Simulation summary

Formula & Symmetry & System & Method & Remark & Result \\
\hline
the product complex of the gas-phase ligand exchange Si(CH3)3(N(CH3)2) + Zn(C2H5)2 → Si(CH2CH3)(CH3)2(N(CH3)2) + Zn(C2H5)(CH3) & - & singlet & r2SCAN-D4//ωB97X-D3(BJ) & not checked against measurements & enthalpy at 298 K relative to the separated reactants -45.7 kJ/mol \\
O at the coincidence interface of Ir(111) with bcc Ta(110) & - & one solute atom per 0.77 nm², matched at 6:5 surface cells, rotated by 19.5°, Ta strained by 0.8% and -1.3% & DFT-r2SCAN & this method missed its lab check; an idealized interface, with no sites tried inside the Ta; the conductor would break within itself first & Rice-Wang change in the work of separation per solute atom (negative if embrittling) (solute on the Ta fracture surface) -1.55 eV; change in the work of separation per area (solute on the Ta fracture surface) -0.32 J/m² \\
fluorine incorporated in place of oxygen in an amorphous oxide of In, Ga and Zn in the atomic ratio 1:1:2 & - & at an O site originally bonded to Zn at 1.97 Å, In at 2.12 Å, In at 2.17 Å, In at 2.30 Å & DFT-r2SCAN & a learned potential made the glass; not checked against measurements; one site in one model & reaction energy of filling the O vacancy (negative if favourable) (from ½F2, charge 0 when empty and +1 when filled, Fermi level at the conduction band minimum) -4.30 eV; reaction energy of filling the O vacancy (negative if favourable) (from ½F2, charge +2 when empty and +1 when filled, Fermi level at the conduction band minimum) -3.67 eV \\
alpha-Si3N4 & P31c & interstitial Ag & DFT-r2SCAN & this charge state isn't settled & distance from the Ag atom to its nearest neighbour, Si (charge -1) 2.51 Å; distance from the Ag atom to its nearest neighbour, N (charge -4) 2.48 Å \\